DFT results

GGA-PBEsol gives rhombohedral SrGa$_2$AsPO$_7$ (#146) an E$_{form}$ of -2.01 eV per atom. r²SCAN predicts that monoclinic TaNi$_3$Si$_2$ (#12) has an E$_{form}$ of -0.51 eV per atom. r²SCAN gives rhombohedral TiVO$_3$ (#161) (remark: not the ground state) an E$_{form}$ of -3.00 eV per atom. GGA-PBEsol gives monoclinic CuCPS (#8) an E$_{form}$ of 0.52 eV per atom. GGA-PBEsol predicts that Co₂NbRu₂W (Imm2) has an E$_{form}$ of 0.03 eV per atom. HSE predicts that monoclinic HfZrV$_4$Mo$_2$C$_6$ (#6) has an E$_{form}$ of -0.49 eV per atom. LDA gives trigonal NaLiTiF$_6$ (#149) an E$_{form}$ of -3.66 eV per atom. GGA-PBEsol gives KNdSe2 (R-3m) (remark: not the ground state) an E$_{form}$ of -1.71 eV per atom. PET-OMat-S (machine-learned potential) predicts that tetragonal La$_2$Ni$_3$MnGa$_4$ (#115) has an E$_{form}$ of -0.48 eV per atom. HSE gives monoclinic AuSnBi (#8) (remark: doubtful: it includes the strain energy of another functional's geometry) an E$_{form}$ of -0.02 eV per atom. HSE06+D3(BJ) gives hexagonal WHfS$_4$ (#187) (remark: doubtful: it includes the strain energy of another functional's geometry) an E$_{form}$ of -1.20 eV per atom. r²SCAN gives PbHg2S3 (P3m1) an E$_{form}$ of -0.26 eV per atom.